DFT results

- PdVF7 (Cm): r²SCAN+U formation energy from the elements -2.25 eV atom⁻¹
- BePO2F3 (I212121): r²SCAN formation energy from the elements -2.90 eV atom⁻¹
- BiOsO4 (C2/c): r²SCAN+rVV10 formation energy from the elements -1.29 eV atom⁻¹
- (CH5N)(C2N2S4) (P1): r²SCAN+D4 formation energy from the elements 0.12 eV atom⁻¹
- NiGa2Se4 (P-3m1): r²SCAN+rVV10 formation energy from the elements -0.61 eV atom⁻¹
- CuFe3O6 (R3): r²SCAN+U formation energy from the elements -1.43 eV atom⁻¹
- K2CuPd3O6 (R-3m): r²SCAN formation energy from the elements -0.94 eV atom⁻¹
- RbZr2N3 (I4/mmm): GGA-PBE formation energy from the elements -1.25 eV atom⁻¹
- GaTaO4 (Pca21): HSEsol formation energy from the elements -2.53 eV atom⁻¹
- CsFe2Zn2As3 (P4mm): r²SCAN formation energy from the elements -0.30 eV atom⁻¹
- CrNiRh (Cmcm): r²SCAN formation energy from the elements -0.05 eV atom⁻¹
- Ca2RhOsO6 (P21/c): r²SCAN formation energy from the elements -2.02 eV atom⁻¹
- chalcopyrite lithium aluminum telluride: DFT-LDA formation energy from the elements -0.69 eV atom⁻¹
- LiSrSi3 (I4mm): r²SCAN formation energy from the elements -0.21 eV atom⁻¹
- SrScF5 (Cmcm): r²SCAN+rVV10 formation energy from the elements -4.22 eV atom⁻¹
- Tb2O2Se (P-3m1): GGA-PBE formation energy from the elements -3.10 eV atom⁻¹
- testibiopalladite (PdSbTe): r²SCAN formation energy from the elements -0.37 eV atom⁻¹
- NaLuO2 (I41/amd): HSE formation energy from the elements -2.87 eV atom⁻¹
- Tc3Al (P4/mmm): r²SCAN formation energy from the elements -0.22 eV atom⁻¹
- Na2HgF6 (Fm-3m): r²SCAN formation energy from the elements -1.78 eV atom⁻¹
- RbPbCl3 (Amm2): r²SCAN+rVV10 formation energy from the elements -1.76 eV atom⁻¹
- K2NiRuO6 (Fm-3m): r²SCAN+rVV10 formation energy from the elements -1.21 eV atom⁻¹
- LiScCo2Ga2 (Cmc21): GGA-PBEsol formation energy from the elements -0.37 eV atom⁻¹
- TiVCSe (Pnma): GGA-PBE formation energy from the elements -0.82 eV atom⁻¹